Simulation summary

| Formula | Case | Functional | Remark | Result |
|---|---|---|---|---|
| adsorbate-free Cu (111) facet | Ru atom (bonded to 8 C, and to Cu of the surface) of intact adsorbed RuCpEt(CO)2, coverage 1.14 per nm² | r2SCAN ΔSCF on r2SCAN+rVV10 geometries | not checked against measurements; less sure for a transition metal in a compound | core-level Ru 3d5/2 binding-energy shift (relative to Ru bonded to 8 C in gaseous RuCpEt(CO)2, after adding the adsorbate-free surface's work function) -1.69 eV; initial-state part of the Ru 3d5/2 shift (relative to Ru bonded to 8 C in gaseous RuCpEt(CO)2, after adding the adsorbate-free surface's work function) 1.12 eV; final-state (screening) part of the Ru 3d5/2 shift (relative to Ru bonded to 8 C in gaseous RuCpEt(CO)2, after adding the adsorbate-free surface's work function) -2.81 eV |
| α-cristobalite SiO2(101) with 4.9 single silanols per nm² | Ru atom (in C7H9O3Ru; bonded to 3 C, and to 2 O of the surface) of the adsorbed product of the step O-Ru(EtCp)* + O3 → O-Ru(EtCpO3)* (earlier: Ru(EtCp)(dmpd) binds at O-H and loses dmpd as Hdmpd; dmpd = 2,4-dimethylpentadienyl), coverage 0.61 per nm² | PBEsol ΔSCF on r2SCAN+rVV10 geometries | not checked against measurements; the product may have lower forms; about the mean of a spin-split line; less sure for a transition metal in a compound | core-level Ru 3d5/2 binding-energy shift (relative to Ru bonded to 10 C in gaseous Ru(EtCp)(dmpd)) 0.83 eV |